Within r²SCAN, Pb substituting for Al in AlP (space group I-4m2) (under -2% of biaxial strain in the (001) plane, 1 in 16) is found to have a maximum local spin moment of 0.073 Bohr magnetons.
The (110) facet of AlSb (aluminium antimonide) (10.9 Å film) was studied in PBEsol, where its surface energy equals 0.64 J m-2.